Calculated properties

Compound & Space group & Method & Result \\
\hline
rubidium lithium rhodium oxide Rb$_2$Li$_2$RhO$_4$ & C2/m & r2SCAN & hole effective mass m$_h$* at 3° from [100] 2.1 m₀; m*$_h$,b 2.7 m₀; m$_h$* (3° from c*) 29 m₀ \\
Rb3Sr2NpTe6 & C2/m & r2SCAN+rVV10 & hole effective mass m$_h$* at 4° from [100] 2.5 m₀; m*$_h$,b 4.4 m₀; m$_h$* (4° from c*) 5.5 m₀ \\
sodium thallium gallium selenide Na$_2$TlGaSe$_4$ & I$\bar{4}$2m & r2SCAN+rVV10 & hole eff. mass (ab plane) 0.60 m₀; hole mass parallel to the c-axis 2.0 m₀ \\
Ca5 O12 S1 Si2 & Pnma & r2SCAN & hole effective mass along a 5.5 m₀; m*$_h$,b 10 m₀; hole mass parallel to the c-axis 14 m₀ \\
iridium bromide IrBr$_3$ & C2/m & r2SCAN+rVV10 & hole effective mass m$_h$* at 10° from [100] 1.1 m₀; m*$_h$,b 1.6 m₀; m$_h$* (10° from c*) 2.7 m₀ \\
monoclinic ErPm$_{2}$Te$_{6}$Tl$_{3}$ & C2/m & r2SCAN+rVV10 & effective mass of holes along c* 0.17 m₀; m*$_h$,b 0.26 m₀; hole effective mass along a 0.26 m₀ \\
sodium strontium tantalum sulfide NaSr$_3$TaS$_6$ & R$\bar{3}$c & r2SCAN & hole eff. mass (ab plane) 3.0 m₀; hole mass parallel to the c-axis 2.5 m₀ \\
Ba1 F1 O2 Sc1 & P4/mmm & r2SCAN & hole eff. mass (ab plane) 1.0 m₀; hole mass parallel to the c-axis 42 m₀ \\
C$_3$H$_{10}$I$_3$NO$_3$Pb & C2 & r2SCAN+rVV10 & m*$_h$,b 0.38 m₀; hole mass parallel to the c-axis 1.3 m₀ \\
calcium silver zirconium fluoride CaAg$_2$ZrF$_8$ & Pmmm & r2SCAN & m*$_h$,b 5.4 m₀; hole effective mass along a 38 m₀ \\
Co1 H1 S2 & P2$_1$/m & r2SCAN+rVV10 & m*$_h$,b 1.3 m₀; effective mass of holes at an angle of 5° to [10$\bar{1}$] 2.0 m₀; effective mass of holes at an angle of 3° to [101] 4.7 m₀ \\
Br4 Fe1 H1 & Cc & r2SCAN+U+rVV10 & hole effective mass at 14 degrees from the crystallographic c direction 4.1 m₀; effective hole mass along a direction tilted 14° from the normal to the b–c plane 17 m₀; m*$_h$,b 36 m₀ \\
calcium indium nitride Ca$_3$InN$_3$ & P6$_3$/m & r2SCAN & hole eff. mass (ab plane) 3.5 m₀; hole mass parallel to the c-axis 0.66 m₀ \\
lanthanum yttrium titanium oxide LaYTi$_2$O$_6$ & Pmc2$_1$ & r2SCAN+U & hole mass parallel to the c-axis 11 m₀; m*$_h$,b 13 m₀ \\
Na3 Sb1 Sm2 Te6 & C2/m & r2SCAN+rVV10 & hole effective mass m$_h$* at 9° from [100] 0.65 m₀; m*$_h$,b 1.0 m₀; m$_h$* (9° from c*) 2.9 m₀ \\
CdBeTe2 & Pna21 & r2SCAN+rVV10 & hole effective mass along a 0.48 m₀; m*$_h$,b 0.66 m₀; hole mass parallel to the c-axis 1.1 m₀ \\
RbCu2RhCl8 & P-3 & r2SCAN+rVV10 & hole eff. mass (ab plane) 2.5 m₀; hole mass parallel to the c-axis 6.5 m₀ \\
potassium indium arsenide K$_3$InAs$_2$ & Ibam & r2SCAN+rVV10 & hole mass parallel to the c-axis 1.7 m₀; hole effective mass along a 2.3 m₀; m*$_h$,b 12 m₀ \\
vanadium selenide V$_2$Se$_3$ & C2/m & r2SCAN+rVV10 & m*$_h$,b 1.9 m₀; hole effective mass at 6 degrees from the crystallographic c direction 3.5 m₀; effective hole mass along a direction tilted 6° from the normal to the b–c plane 4.4 m₀ \\
ScInCrCl6 & C2 & r2SCAN+U+rVV10 & effective mass of holes at an angle of 9° to [10$\bar{1}$] 4.8 m₀; m*$_h$,b 12 m₀; effective mass of holes at an angle of 10° to [101] 29 m₀ \\
lithium iron nitride Li$_6$FeN$_4$ & P4$_2$/nmc & r2SCAN & hole eff. mass (ab plane) 1.1 m₀; hole mass parallel to the c-axis 2.3 m₀ \\
rubidium yttrium neptunium sulfide Rb$_2$YNpS$_4$ & P2/m & r2SCAN+rVV10 & hole effective mass m$_h$* at 4° from [100] 3.9 m₀; m*$_h$,b 12 m₀; m$_h$* (4° from c*) 30 m₀ \\
C$_{12}$H$_{11}$Br$_2$NO$_2$ & P$\bar{1}$ & r2SCAN+rVV10 & hole effective mass m$_h$* at 10° from [100] 2.4 m₀; m$_h$* (20° from c*) 4.1 m₀; effective hole mass along a direction 21 degrees from the crystallographic b axis 22 m₀ \\
cesium bismuth oxide CsBiO$_2$ & C2/c & r2SCAN & hole effective mass at 16 degrees from the crystallographic c direction 1.3 m₀; m*$_h$,b 5.5 m₀; effective hole mass along a direction tilted 16° from the normal to the b–c plane 12 m₀ \\
cesium mercury aluminum sulfide CsHg$_2$AlS$_4$ & I222 & r2SCAN+rVV10 & m*$_h$,b 1.8 m₀; hole effective mass along a 2.8 m₀; hole mass parallel to the c-axis 7.1 m₀ \\
rubidium magnesium protactinium selenide Rb$_3$Mg$_2$PaSe$_6$ & C2/m & r2SCAN+rVV10 & hole effective mass along a 0.91 m₀; m*$_h$,b 0.94 m₀; effective mass of holes along c* 7.8 m₀ \\
Sn3O4 & P21/c & r2SCAN+rVV10 & m*$_h$,b 1.2 m₀; hole effective mass m$_h$* at 32° from [100] 1.7 m₀; m$_h$* (32° from c*) 2.1 m₀ \\
F2 Nb1 O4 Rb5 & Amm2 & r2SCAN & hole effective mass along a 2.3 m₀ \\
Sr3Cu2O5 & Immm & r2SCAN & m*$_h$,b 0.37 m₀; hole mass parallel to the c-axis 5.5 m₀; hole effective mass along a 35 m₀ \\
calcium magnesium zinc fluoride CaMg$_2$ZnF$_8$ & Cmmm & r2SCAN & m*$_h$,b 1.8 m₀; hole effective mass along a 11 m₀; hole mass parallel to the c-axis 14 m₀ \\
cesium barium bromide CsBa$_2$Br$_5$ & P2$_1$/c & r2SCAN+rVV10 & effective hole mass along a direction tilted 10° from the normal to the b–c plane 4.6 m₀; m*$_h$,b 4.7 m₀; hole effective mass at 10 degrees from the crystallographic c direction 12 m₀ \\
radium lanthanum zinc sulfide RaLa$_2$ZnS$_5$ & I4/mcm & r2SCAN+rVV10 & hole eff. mass (ab plane) 0.84 m₀; hole mass parallel to the c-axis 0.85 m₀ \\